First-principles data

formula  space group  case  functional  remark  surface formation energy [J/m^2]
Ta2AlC MAX phase  P63/mmc  (11-20) surface, 6.1 Å film  PET-OMat-S (machine-learned potential)  -  2.6
Pt₃Co  Pmmm  (110) surface plane, 8.8 Å thick  HSE06  doubtful: it includes the strain energy of another functional's geometry  1.5
Li₆S₂Se  I4/mmm  (101) surface plane, 11.9 Å thick  LDA  doubtful: it includes the strain energy of another functional's geometry  0.6
Al₄ScY₃  P4/mmm  (110) surface plane, 12.4 Å thick  HSEsol  doubtful: it includes the strain energy of another functional's geometry  1.3
AlNiSc₂  P4/mmm  (110) surface plane, 9.1 Å thick  HSE06  doubtful: it includes the strain energy of another functional's geometry  1.4
VAg₂KO₄  I4̄2m  (100) surface plane, 14.5 Å thick  mBEEF  doubtful: it includes the strain energy of another functional's geometry  0.3
FeMg₂BaH₈  P3̄m1  (101̄0) surface plane, 7.8 Å thick  HSE06  -  0.5
Cu3InSe4  I-42m  (100) surface, 5.6 Å film  r²SCAN+D4  doubtful: it includes the strain energy of another functional's geometry  1.0
Sn₂SrTe₃  Immm  (100) surface plane, 9.1 Å thick  r²SCAN+SOC  doubtful: it includes the strain energy of another functional's geometry  0.3
molybdenum disilicide  Pnma  (001) surface plane, 12.5 Å thick  r²SCAN  -  2.8
zinc tungstate  P2₁/c  (001) surface plane, 10.3 Å thick  r²SCAN  -  0.7
In₃Ni₂  P3̄m1  (112̄0) surface plane, 6.5 Å thick  AM05  doubtful: it includes the strain energy of another functional's geometry  1.2
BiZr₂Sc  Cmcm  (001) surface plane, 4.3 Å thick  PET-OMAD-S (machine-learned potential)  -  1.2
In₂AgNi₂  P3̄m1  (101̄0) surface plane, 11.2 Å thick  HSE06  doubtful: it includes the strain energy of another functional's geometry  1.3
AgAlTe2  Pmn21  (010) surface, 8.8 Å film  r²SCAN  -  0.2
NiHf₄Ge₄  C2/m  (110) surface plane, 13.8 Å thick  GGA-PBEsol  -  2.3